Simulation summary

compound & space group & method & result \\
\hline
Sn$_{2}$GaPt$_{2}$RhY$_{3}$ & Amm2 & DFT (r2SCAN) & interband part of Im ε(ω) at a photon energy of 0.5 eV 21; interband part of Im ε(ω) at a photon energy of 0.75 eV 14; interband part of Im ε(ω) at a photon energy of 1 eV 14; interband part of Im ε(ω) at a photon energy of 1.25 eV 16; interband part of Im ε(ω) at a photon energy of 1.5 eV 17; interband part of Im ε(ω) at a photon energy of 2 eV 17 \\
intermetallic LaNiSn$_{2}$ & Cmcm & DFT (r2SCAN) & C11 119 GPa; C12 62.5 GPa; C13 44.5 GPa; C22 129 GPa; C23 70.7 GPa; C33 145 GPa \\
Sc2Rh3Zn2 & C2/m & DFT (r2SCAN) & hyperbolic bandwidth 0.00 eV; average imaginary part of the interband relative permittivity (800–2500 nm) 40 \\
Ni$_{7}$Ge$_{3}$ (nickel germanide) & C2/m & DFT (r2SCAN) & D(E$_{F}$) 0.49 per eV per atom \\
LiPdIO6 & P-31c & DFT (r2SCAN) & energy separation between the two highest valence bands 0.00 eV \\
CsTlBr2 & R-3m & r2SCAN+rVV10 & closest Tl–Br contact distance 3.35 Å; closest Cs–Br contact distance 3.57 Å \\
NOClF$_{4}$ & I4cm & r2SCAN+rVV10 & energy above the hull (EAH) 0.0 meV atom⁻¹; crystal binding energy relative to isolated atoms 2.46 eV/atom; mass per unit volume 2.46 g/cc \\
C$_{19}$H$_{31}$ClN$_{2}$O & P1 & r2SCAN+rVV10 shifted to the HSE06 gap & n$_{∞}$ 1.64; high-frequency relative permittivity 2.70; n(589 nm) 1.67; zero-frequency electronic birefringence Δn(0) 0.116; birefringence Δn at 589 nm 0.129; Abbe's number 44 \\
CaCu$_{3}$V$_{4}$O$_{12}$ (calcium copper vanadium oxide) & R-3 & hybrid DFT (HSE06) & effective mass of electrons 1.00 m0 \\
DyYO2(CN2) & P3m1 & DFT (r2SCAN) & average volume per atom 13.9 Å^3/atom \\
Y2Co2Cu & Immm & DFT (r2SCAN) & modulus of rigidity (G) 36.5 GPa; E-modulus 96.7 GPa; negative ratio of transverse to axial strain 0.32; mass per unit volume 6.62 g/cc; bulk modulus B 90.9 GPa; universal elastic anisotropy index 0.57 \\
YbCdO$_{2}$H$_{2}$Br$_{2}$ & P3m1 & r2SCAN+rVV10 & total magnetic moment per atom 0.02 μB per atom \\
ZrAu4 & I4/m & DFT (r2SCAN) & average Bader volume of Zr 12.8 Å3; average Bader volume of Au 19.3 Å3 \\
Na$_{2}$BaPuCl$_{8}$ (sodium barium plutonium chloride) & P2/m & r2SCAN+rVV10 & closest Pu–Cl contact distance 2.68 Å; closest Na–Cl contact distance 2.81 Å; closest Ba–Cl contact distance 3.03 Å \\
BaFeSn$_{2}$F$_{8}$ (barium iron tin fluoride) & P-1 & r2SCAN+U & closest Fe–F contact distance 1.96 Å; closest Sn–F contact distance 2.08 Å; closest Ba–F contact distance 2.64 Å \\
intermetallic Sr$_{2}$Pd$_{6}$GaSn & C2/m & DFT (r2SCAN) & closest Pd–Ga contact distance 2.51 Å; closest Pd–Sn contact distance 2.62 Å; closest Sr–Pd contact distance 3.22 Å \\